DFT results

| Crystal | Symmetry | Case | Theory | Remark | Result |
|---|---|---|---|---|---|
| a Si dangling bond (backed by three Si) near the interface of HfO2 on Si(001) | - | 0.7 Å into the Si from interface 2, the lower (001) face of Si against HfO2, total charge 0, reaction: Si• + NH3 → Si-NH2 + H | LC-ωPBE | one path at one site in one model; the released atom ends up bonded, not free; not checked against measurements | reaction energy -0.06 eV |
| H-terminated Si(100)-(2×1) (one H per dimer atom) | - | surface Si atom (bonded to H and 2 Si, and to Cl of the adsorbate; level with the adsorbate-free surface's top heavy atom) beside reacted GeCl4 (split into Cl3Ge (on Si) and Cl (on Si)), coverage 0.85 per nm² | PBEsol ΔSCF on r2SCAN+rVV10 geometries | its lab check passed, but had no case like this; other products may be lower | binding energy Eb of the silicon 2p3/2 level with respect to the vacuum level of the surface without adsorbates (calibrated to one measured line) 104.98 eV; silicon 2p3/2 core-electron binding energy shift (ΔCEBE) from the same level in the substrate 0.99 eV |
| α-cristobalite SiO2(101) with single silanols (one OH per surface Si) at 4.9 per nm² | - | reaction O-GaMe2* + O3 → O-GaMe(CH2-OOOH)* (oxidant's insertion; following O-H* + GaMe3 → O-GaMe2* + CH4; the grafted Ga is bonded to one O and one OH of the surface), 1.63 nm² cell | transition-state theory on HSE06-D3(BJ)//r2SCAN+rVV10 | not checked against measurements; an electron probably moves on adsorption; one determinant describes ozone poorly; the surface has already gained unpaired spins | log10 of the rate constant in s⁻¹ from the adsorbed state at 100 °C 2.7; log10 of the rate constant in s⁻¹ from the adsorbed state at 200 °C 4.6; log10 of the rate constant in s⁻¹ from the adsorbed state at 300 °C 5.9; log10 of the rate constant in s⁻¹ from the adsorbed state at 400 °C 6.8 |
| NH3* dissociation to NH2* + H* on NH/Rh(111) with 7.9 NH species/nm² | - | 1.01 nm² cell | r2SCAN+rVV10//rev-vdW-DF2 | not checked against measurements; the layer rearranges into a higher form than its reference, and a lower one may exist; the slab's lower magnetic state isn't used | ΔE of reaction with adsorbates at infinite separation 0.57 eV |
| 4H-silicon carbide | P63mc, No. 186 | N–O complex (N(C)–O(C)), 4H polytype, charge 0, spin 1/2, on the hexagonal site of C and the quasi-cubic site of C, about Cs symmetry, nucleus: N with 3 Si at 1.78 to 1.79 Å, part of the defect, 2.73 Å from the atom with the most spin | r2SCAN on HSE06 geometries | this charge is never the stable one | ¹⁴N nuclear quadrupole coupling constant -2.07 MHz; local spin population from Voronoi analysis 0.077 electrons |
| diamond (carbon) | - | Cu at an interstitial site (Cu(i)), with the pure elements as reservoirs | DFT-HSE06 | a lower state may be missing; not checked against measurements | formation energy (EF = Eg/2) 17.09 eV; equilibrium charge state for a mid-gap Fermi level 1 e; E_f(q = +1, EF = E_VBM) 14.44 eV; E_f(q = 0, EF = E_VBM) 17.72 eV; E_f(q = -2, EF = E_VBM) 26.33 eV |
| CNH on the Si-terminated (10-12) surface of TaSi2 | - | - | RPBE//rev-vdW-DF2 | the same calculation in rev-vdW-DF2 missed its lab check | formation energy referenced to gas-phase CH4, NH3 and H2 2.05 eV |
| gas-phase dissociative ionization e⁻ + IrMeCl3 → IrCl3⁺ + CH3 + 2 e⁻ | - | - | r2SCAN-D4//ωB97X-D3(BJ) | not checked against measurements; a ground state's spin is unsure | thermochemical threshold at 0 K 11.38 eV |
| CH2CHCCH adsorbed on Mo(321) | - | - | RPBE//rev-vdW-DF2 | the same calculation in rev-vdW-DF2 missed its lab check on binding energies | harmonic Gibbs free energy of adsorption at 10 Pa and 200 °C -2.24 eV; harmonic Gibbs free energy of adsorption at 10 Pa and 300 °C -1.93 eV; harmonic Gibbs free energy of adsorption at 10 Pa and 400 °C -1.63 eV |
| a-TiO2 with a surface OH coverage of 4.1 per nm² | - | (cyclopentadienyl)trimethoxohafnium adsorbed, 1.46 nm² cell | transition-state theory on r2SCAN+rVV10 | not checked against measurements; one patch of a glass that a learned potential made | activation energy of non-dissociative desorption at 250 °C (Arrhenius) 2.25 eV; lg(A/s⁻¹) for desorption of the undissociated molecule, T = 250 °C 23.9; log10 k_des (k_des in s⁻¹) for desorption of the intact molecule at 150 °C -2.9; log10 k_des (k_des in s⁻¹) for desorption of the intact molecule at 250 °C 2.2; log10 k_des (k_des in s⁻¹) for desorption of the intact molecule at 350 °C 5.7; log10 k_des (k_des in s⁻¹) for desorption of the intact molecule at 450 °C 8.2 |
| MoSi2 | I4/mmm | dissolved Cu, rich limits set by the pure elements or spontaneous vacancies, ignoring other compounds | RPBE on r2SCAN geometries | not checked against measurements; may not be converged with the cell's size; this route is in doubt | activation energy for interstitial diffusion at equilibrium under Mo-rich conditions, referenced to the most stable site 5.59 eV; activation energy for interstitial diffusion at equilibrium under Si-rich conditions, referenced to the most stable site 4.90 eV |
| Ti at the coincidence interface of Cu(111) with N-terminated wurtzite AlN(000-1) | - | one solute atom per 0.72 nm², matched at 13:9 surface cells, rotated by 13.9°, AlN strained by -2.2% and -2.2% | RPBE | the same calculation in r2SCAN missed its lab check; an idealized interface, with no sites tried inside the AlN; the fracture surfaces are metastable; the conductor would break within itself first | Rice-Wang strengthening energy per solute atom (positive = strengthening, negative = embrittling), solute remaining on the Cu surface 1.51 eV |
| clean W(110) surface | - | reaction [S]* + SiH(NMe2)3 → NMe2* + [S]SiH(NMe2)2* (SiH(NMe2)3 = tris(dimethylamino)silane) at a full inhibitor layer of butanethiol (bound by BuSH → C4H9* + S* + ½ H2; 2.7 per nm²), 1.48 nm² cell | optB88-vdW//r2SCAN+rVV10 | not checked against measurements; an unconfirmed saddle | apparent activation energy relative to the separated reactants 1.81 eV; Ea from the adsorbed state 2.90 eV |
| NO/m-HfO2(-111) adsorption system, fluorinated surface with 18.3 fluorine atoms/nm² | - | coverage 0.76 per nm², intact | RPBE-D3//r2SCAN+rVV10 | not checked against measurements; the surface is metastable, as it has a lower form | Ead (negative values indicate attraction to the surface) -0.15 eV |
| hydrogen-free a-SiOC containing 9 at.% carbon (Si42C10O64 cell) | - | reaction Si-C + H2 → Si-H + H-C of one molecule with one Si-C bond, at one 1.98 Å bond picked for a low transition state and for a low product, with the attacked Si bonded to 3 O and 1 C, and the leaving C to 4 Si at angles of 108°, 108° and 120° to the bond | r2SCAN+rVV10 | not checked against measurements; the glass is a bond-switching model | energy of the pre-reaction complex relative to the gas-phase molecule and the bare glass -0.13 eV |
| gaseous Pt(OH) | - | name: hydroxoplatinum | ωB97M-V//ωB97X-D3(BJ) | - | Pt 5d AO contribution to the excess-electron MO (optimized anion) 71 %; O 2p AO contribution to the excess-electron MO (optimized anion) 15 %; Pt 6s AO contribution to the excess-electron MO (optimized anion) 11 %; root-mean-square (RMS) radius of the orbital occupied by the extra electron in the geometry-optimized anion 1.4 Å |
| isomerization of cyclic C5* to CCCCC* over Ru(0001) | - | ring-C5: a ring of bare carbon atoms | harmonic transition-state theory on optB88-vdW//rev-vdW-DF2 | the same calculation in rev-vdW-DF2 missed its lab check on barriers | log10(k1/s⁻¹), forward step, T = 200 °C 9.9; log10(k1/s⁻¹), forward step, T = 300 °C 10.5; log10(k1/s⁻¹), forward step, T = 400 °C 10.9; log10 kb(300 °C) in s⁻¹, backward reaction -4.7 |
| gaseous Mg(O2CH)2 | - | name: bis(formato)magnesium | CCSD(T)//ωB97X-D3(BJ) | not checked against measurements | ionization energy without geometry relaxation 11.83 eV; adiabatic ionization potential with rearrangement of the cation 10.59 eV |
| nickel monosilicide (NiSi) | Pnma, No. 62 | freestanding 1.84-nm-thick (010)-oriented thin film, 11 atomic layers, with 3.5 F atoms/nm² adsorbed in an ordered layer on the top face, 300 K, current along [001] | RPBE on rescaled r2SCAN geometries | not checked against measurements | ballistic conductance divided by width (Gb/W) 8.58 G₀/nm; ballistic conductance per unit cross-sectional area 0.356 ×10¹⁵ S/m²; ballistic conductance per unit area relative to bulk 0.727; σ/σ_bulk (same constant τ) 0.435; ballistic conductance normalised by that of the bare film for the same transport direction 0.847 |
| the gas-phase dissociative electron attachment e⁻ + TiCl3(O2CH) → TiCl2(O2CH)⁻ + Cl | - | - | PBE0-D3(BJ)//ωB97X-D3(BJ) | not checked against measurements | thermochemical threshold at 0 K 1.67 eV |
| IrAl | Pm-3m | free-standing 1.82 nm thick (111) film, 21 atomic layers, both faces Al-terminated | DFT-r2SCAN | - | optimized spacing between layers 1 and 2, counted from the top surface 0.872 Å; optimized spacing between layers 2 and 3, counted from the top surface 0.587 Å; optimized spacing between layers 3 and 4, counted from the top surface 1.150 Å |
| Ru(EtCp)2 adsorbed on bare Ti(0001) | - | coverage 0.84 per nm², intact | vdW-DF2 | partly dissociated, with a bond stretched by over 18%; at best metastable, as a reacted form is lower in r2SCAN+rVV10 | shortest bond from adsorbate Ru to surface Ti 2.64 Å |
| GaAl7N8 | Cm | Ta on Al's site, an ordered alloy, on the 4b site with 4 N neighbours at a mean 1.89 Å, with the pure elements as reservoirs | rev-vdW-DF2 with HSE06 band edges | not checked against measurements | formation energy (EF = Eg/2) 2.65 eV; equilibrium charge state for a mid-gap Fermi level 2 e |
| Rh2Si | Pnma, No. 62 | Rh interstitial (Rh(i)), in an open site, not as a dumbbell, lowest such form found | r2SCAN + dilute-defect thermodynamics | not checked against measurements | apparent activation energy of defect formation at 300 °C in the perfectly stoichiometric compound 4.14 eV; apparent defect formation energy at 300 °C, 0.2 at.% excess Rh 3.66 eV; apparent defect formation energy at 300 °C, 0.2 at.% excess Si 5.05 eV |